Calculated properties

formula, symmetry, case, method, result
Li₂VPO₄F₂, P2₁/c, element: Li, r2SCAN+U, mean binding energy E_b of the Li atoms 3.95 eV; average open-circuit voltage (OCV) for full lithium removal 3.95 V; Li-induced volumetric strain with respect to the empty framework 10.1 %; energy of the fully Li-extracted structure relative to competing phases 45 meV/atom; theoretical gravimetric energy density (Li-ion cathode) 1070 Wh/kg
Li2CoO2, I41/acd, element: Li, r2SCAN+U, mean binding energy E_b of the Li atoms 3.45 eV; average open-circuit voltage (OCV) for full lithium removal 3.45 V; Li-induced volumetric strain with respect to the empty framework -6.7 %; energy of the fully Li-extracted structure relative to competing phases 478 meV/atom
Li₉Fe₆VP₈O₃₂, Pm, element: Li, r2SCAN+U, mean binding energy E_b of the Li atoms 3.88 eV; average open-circuit voltage (OCV) for full lithium removal 3.88 V; Li-induced volumetric strain with respect to the empty framework 5.4 %; energy of the fully Li-extracted structure relative to competing phases 72 meV/atom; theoretical gravimetric energy density (Li-ion cathode) 775 Wh/kg
VCuLi₂O₄, Pna2₁, element: Li, r2SCANh, mean binding energy E_b of the Li atoms 3.92 eV; average open-circuit voltage (OCV) for full lithium removal 3.92 V; Li-induced volumetric strain with respect to the empty framework -9.4 %; energy of the fully Li-extracted structure relative to competing phases 189 meV/atom; computed energy gap E_g of the framework with all Li atoms removed 1.02 eV; theoretical gravimetric energy density (Li-ion cathode) 1093 Wh/kg
CrMnLiO₄, P3₁21, element: Li, r2SCAN+U, mean binding energy E_b of the Li atoms 4.88 eV; average open-circuit voltage (OCV) for full lithium removal 4.88 V; Li-induced volumetric strain with respect to the empty framework 2.9 %; energy of the fully Li-extracted structure relative to competing phases 163 meV/atom; largest linear strain after removal of all lithium 1.2 %